DFT results

[r²SCAN] ordered Sn0.5Ge0.25Si0.25 in C2/m, No. 12, (110) facet, 18.3 Å film with H-terminated surfaces: ionization potential (IP) = 4.67 eV
[GGA-PBE] InGa2AlP4 in Pm: volume = 22.2 Å³ per atom
[HSEsol] W2SSe3 in P3m1, neutral Se-on-S antisite, 24-atom cell: calculated largest spacing between adjacent energy levels near the Fermi level = 1.332 eV, calculated ε(lowest unoccupied) − ε(highest occupied) = 1.332 eV
[GGA-PBE] CsCl-type NiGa, neutral Ni vacancy, supercell of 32 atoms: mean radial displacement of the defect's first coordination shell (positive outward) = -0.064 Å, greatest distance moved by any host atom = 0.064 Å
[GGA-PBEsol] TaVO4 in Cmmm, No. 65, (100) facet, 9.8 Å slab: net spin moment = 0.29 μB per atom
[PBE0@PBE] In4TeSe2S in Pm, No. 6, atomically thin sheet, 2-layer: calculated lowest direct bandgap = 2.295 eV
[PET-OMat-S (machine-learned potential)] zinc-blende magnesium selenide in F-43m, No. 216, Au at the Mg position, 1/27 substitution: energy of substitution = 3.01 eV
[GGA-PBEsol] WAlN2 in P3m1, No. 156, (11-20) facet, 5.9 Å slab: average distance from each atom to its closest neighbor = 1.873 Å, extent of the slab's atomic coordinates along the surface normal = 4.617 Å, separation of the closest pair of atoms = 1.810 Å
[rev-vdW-DF2] Hf2TiSe6 in C2/m, No. 12: average DOS within approximately ±0.2 eV of the Fermi level = 0.158 states/eV per atom
[GGA-PBE] GeSiCSn in R3m, (11-20) surface, 3.7 Å film: ionization potential (IP) = 4.78 eV
[GGA-PBEsol] 2H-tantalum(IV) sulfide, atomically thin sheet, 4-layer: calculated band gap Eg = 0.00 eV
[r²SCAN] zinc-blende boron phosphide, Si at the P position, 1/27 substitution (remark: doubtful): energy of substitution = 1.97 eV
[r²SCAN] SrPd2As2 in I4/mmm, No. 139, La at the Sr position, 1/5 substitution: unit-cell parameter a = 4.382 Å, c-axis lattice parameter = 10.34 Å, ⟨d⟩ from the doped site to its 16 NNs = 3.354 Å, volumetric strain based on volume per atom = -0.321 %
[MACE-MPA-0+D3(BJ) (machine-learned potential)] MgGeN2 (magnesium germanium nitride) in R-3m, No. 166, neutral N vacancy, 28-atom simulation cell, with respect to the elemental phases: formation enthalpy = 3.45 eV
[GGA-PBEsol] TiCoSi in Pnma, No. 62, (010) facet, 3.7 Å slab: average distance from each atom to its closest neighbor = 2.326 Å, extent of the slab's atomic coordinates along the surface normal = 2.034 Å, separation of the closest pair of atoms = 2.311 Å
[GGA-PBE] ZnSiN2 (zinc silicon nitride) in P3m1, No. 156, Bi at the Si position, +1.2% biaxial strain in the (0001) plane (indexed on the ordered cell), 1 in 9: unit-cell parameter a = 3.109 Å, c-axis lattice parameter = 5.296 Å, average nearest-neighbor distance at the doped site = 2.159 Å, volumetric strain based on volume per atom = 0.989 %
[SevenNet-l3i5+D3(BJ) (machine-learned potential)] ordered Sc0.8Al0.2N in R-3m, No. 166: volume = 10.6 Å³ per atom
[revPBE] WSiGe in Pmmn, No. 59, (010) facet, 4.0 Å slab: vacuum work function = 4.40 eV
[r²SCAN] Li2TaNbO6 in C2 (remark: doubtful: the cell and its end members may not have kept one structure): ΔE_mix vs. C2/m LiNbO3 and C2/m LiTaO3 = 0.765 meV per atom
[PET-OMat-S+D3(BJ) (machine-learned potential)] Mo2SSe3 in P3m1, neutral S interstitial, 24-atom cell, from the pure elements: formation enthalpy = 2.45 eV
[GGA-PBE] NiCu4, (001)-oriented slab, slab thickness ca. 11 Å, Miller indices {311} in the underlying cubic lattice, Fe substitution at the outermost Cu positions: average distance from each atom to its closest neighbor = 2.470 Å, thickness excluding van der Waals radii = 9.469 Å, substituent–host nearest-neighbor distance in the film = 2.414 Å
[PW91] K4ZnAs2 in R-3m, neutral K interstitial, 28-atom cell: calculated largest spacing between adjacent energy levels near the Fermi level = 0.733 eV, calculated ε(lowest unoccupied) − ε(highest occupied) = 0.000 eV
[LDA] Pb2SnSSe2 in P3m1, No. 156, (11-20) facet, 6.5 Å slab (remark: doubtful: it includes the strain energy of another functional's geometry): surface energy = 0.51 J m-2
[MACE-MPA-0 (machine-learned potential)] CoNiSi2 in Pmn2_1, No. 31, (010) facet, 5.2 Å slab: surface energy = 2.17 J m-2
[r²SCAN] Y2ScAlN4 in R-3m, No. 166, C at the N position (next to 3 Al and 3 Y), 1/16 substitution: total magnetization of the cell = 1 μB, largest on-site spin moment = 0.434 μB
[GGA-PBEsol] ordered GaP0.5As0.5 in P3m1, No. 156, (11-20) facet, 5.9 Å slab: average distance from each atom to its closest neighbor = 2.367 Å, extent of the slab's atomic coordinates along the surface normal = 4.467 Å, separation of the closest pair of atoms = 2.298 Å
[r²SCAN] SrScSi4 in I-4m2, No. 119, (100) facet, 4.2 Å slab: vacuum work function = 3.55 eV
[HSE] NaHS (sodium hydrogen sulfide) in P2_1/m, No. 11, (001) facet, 11.6 Å slab: E_vac − E_CBM = 1.63 eV
[PET-OMat-S+D3(BJ) (machine-learned potential)] Cs3Rb3Cl3IBr2 in Cmm2, No. 35, neutral Cl vacancy (next to 2 Br, 4 Cl, 4 Cs and 4 Rb), 36-atom simulation cell, with respect to the elemental phases: formation enthalpy = 4.39 eV
[PET-MAD-S 1.6 (machine-learned potential)] Ag2CuAl2 in Immm, No. 71: volume = 15.4 Å³ per atom
[HSE] Sb2Se3, I substituting for Se (site 1 of 3) in a sheet, 8.33% I (remark: doubtful): calculated largest spacing between adjacent energy levels near the Fermi level = 0.793 eV
[CHGNet 0.3.0 (machine-learned potential)] Hf2TiN3 in Immm, No. 71: volume = 11.1 Å³ per atom